DFT results

Experimentally, KAlH4 (Pnma) has a formation enthalpy of -183.7 kJ/mol, or -0.3173 eV/atom (single crystal, 298 K). We ran r2SCAN+rVV10 on tetragonal potassium tetrahydroaluminate in No. 88 and found that its energy of formation is -0.28 eV/atom. When NaCl-type lutetium monobismuthide is calculated with DFT-r2SCAN, the net moment is 0.00 μB/atom. When tetragonal PrPd₂Hg₄Tl₃ in No. 119 is calculated with a learned potential, Reuss's bound at 300 K, on a structure that the potential relaxed and DFT didn't, the Reuss bulk modulus at 300 K by a learned potential is 65.2 GPa. As measured, LaNbO4 (monoclinic, C2/c) has a density of 5.906 g/cm³ (powder, X-ray density, XRD unit cell). When tetragonal lanthanum orthoniobate in No. 141 is calculated with DFT-r2SCAN, the density is 4.96 g/cm³ and the cohesive energy is 6.97 eV/atom. When hexagonal LiY₃SiSe₇ in No. 173 is calculated with r2SCAN+rVV10, the least principal strain coefficient in a field along the polar axis is -34.8 pC/N, the largest coupling of a shear thickness vibration is 32.3 %, the largest transverse coefficient e31,f of a clamped film is 2.10 C/m² and the largest harvesting figure e31,f²/ε is 18.2 GPa. We ran DFT-r2SCAN on Ru2TaSn in I4/mmm and found that its volume is 16.1 Å³/atom. We ran DFT-r2SCAN on tetragonal BaMgNi₄P₄ in No. 123 and found that its energy of formation is -0.73 eV/atom. When cubic ZrZn in No. 221 is calculated with isotropic Eliashberg theory in PBEsol, the superconducting temperature by isotropic Eliashberg theory is 0.0 K.